Simulation summary

1. MoO12Te3 [Im-3m, no. 229]: LDA electron effective mass 0.34 m₀
2. Ba2O6PbSn [P4/mmm, no. 123]: PBEsol (remark: doubtful: it includes the strain energy of another functional's geometry) formation energy -2.1 eV/atom
3. C6Si5Ta [P31m, no. 157]: PBE mass density 4.908 g/cc, nearest-neighbor distance averaged over all atoms 1.901 Å, length of lattice vector a 5.517 Å, cell parameter along the c axis 5.049 Å, mean bond length between the Ta site and its 4 nearest neighbours 2.114 Å
4. CoMnO6Sn2 [R3, no. 146], -3.6% (0001) biaxial strain, out-of-plane dimension fixed: PBE DOS within ~0.2 eV of EF 0.572 states/eV per atom, degree of spin polarisation around EF 97.13 %, largest local magnetic moment (spin contribution) 4.105 Bohr magnetons
5. LaO6TiY2 [P3m1, no. 156]: r²SCAN net spin moment 0.1 μ_B/atom
6. KLaO6Ti2 [Pmm2, no. 25]: r²SCAN (remark: doubtful) directionally averaged hole effective mass (harmonic mean) 1.225 m₀
7. h-BN [P63/mmc, no. 194], +2.25% shear, axes [11-20] and [1-100]: GFN1-xTB (tight binding) strain-induced change in total energy 4.374 meV atom⁻¹, stress in shear 6.789 GPa
8. Nb2O5 [Cmmm, no. 65]: PBE directionally averaged hole effective mass (harmonic mean) 2.098 m₀
9. NbSe4W [P-6m2, no. 187], +2.4% (0001) biaxial strain: GFN1-xTB (tight binding) volume 19 A^3/atom
10. Bi2GaO6Sc [R3, no. 146], uniaxial [0001] strain of -1.5%: PBEsol strain-induced change in total energy 1.400 meV atom⁻¹, σ (uniaxial, tension positive) -2.043 GPa
11. BiSbSe2Te, sheet, +4% uniaxial strain along a shortest lattice vector: PBE+D3(BJ) valence band maximum below the vacuum level 5.6 eV
12. ordered InSe0.5S0.5 [Pm, no. 6], ordering with Pm symmetry, 61% of pairs unlike: r2SCAN+rVV10 (remark: doubtful: it includes the strain energy of another functional's geometry) relative energy taking the Pm atomic ordering with 50% unlike-species pairs as zero -1.371 meV atom⁻¹
13. CGe3Si4 [Pm, no. 6], uniaxial [001] strain of +1.2%: GFN1-xTB (tight binding) volume 20 A^3/atom
14. AlNb5Ru7Ti [Amm2, no. 38], uniaxial [010] strain of +2%: PBE distance from niobium to the furthest atom in its first coordination sphere 3.349 Å, average transverse strain -0.675 %
15. CuAu-ordered Ga2PAs [P-4m2]: r²SCAN bulk modulus B 84 GPa
16. GeHf2O8Ti [P2, no. 3], uniaxial [001] strain of +1.5%: r²SCAN strain-induced change in total energy 0.907 meV atom⁻¹, σ (uniaxial, tension positive) 1.675 GPa